DFT results

SbAsO5 (space group #19) (nonmagnetic calculation) was studied in r2SCAN+rVV10, where its crystal density equals 5.33 g/cm^3 and its atomisation energy per atom equals 4.11 eV per atom.
Within r2SCAN+rVV10, SnIrTeSe6 (space group #163) is found to have a crystal density of 6.93 g/cm^3, an energy relative to competing phases of 4 meV atom⁻¹, an atomisation energy per atom of 3.61 eV per atom and a DOS at EF of 0.44 per eV per atom.
Within r2SCAN+rVV10, Y3CuAs2O2 (space group #65) is found to have a crystal density of 5.92 g/cm^3, an energy relative to competing phases of 252 meV atom⁻¹, an atomisation energy per atom of 5.77 eV per atom and a DOS at EF of 0.08 per eV per atom.
Within DFT-r2SCAN, Ga7Ge2 (space group #38) is found to have a crystal density of 5.45 g/cm^3, an energy relative to competing phases of 46 meV atom⁻¹, an atomisation energy per atom of 3.02 eV per atom and a DOS at EF of 0.18 per eV per atom.